Computed values

1. MgS₂ in R3̄m, (112̄0) facet, 3.9 Å film: vdW-DF-cx calculated minimum vertical band gap 2.014 eV
2. rhombohedral perovskite BiAlO₃, (112̄0) facet, 10.8 Å film: PBE+D3(BJ) electron affinity (EA) 3.36 eV